Within HSE06-D3(BJ)//r²SCAN+rVV10 with a ωB97M-V cluster correction, the reaction O-WF5* + MeNH2 → O-WF4(NHMe)* + HF (co-reactant's ligand exchange; following O-H* + WF6 → O-WF5* + HF; the grafted W is bonded to one O of the surface) on α-cristobalite SiO₂(101) with a single-silanol density of 4.9 nm⁻² (1.63 nm² surface cell) (remark: not checked against measurements) is found to have an adsorption energy E_ads of the reactant (negative = exothermic) of -1.02 eV, an E(separated products) − E(separated reactants) of -0.02 eV, an energy of reaction with all products still adsorbed, relative to the isolated reactants of -0.40 eV and a desorption energy E_des of the gaseous product of 0.39 eV.